First-principles data

ScK2Cl5 in P4/mmm, tetragonal was studied in r2SCAN meta-GGA, where its crystal density equals 1.997 g/cm³, its mean nearest-neighbour distance equals 2.725 angstrom, its length of lattice vector a equals 7.130 angstrom, its lattice parameter c equals 4.913 angstrom and its average distance from the K site to its 10 nearest neighbors equals 3.529 angstrom.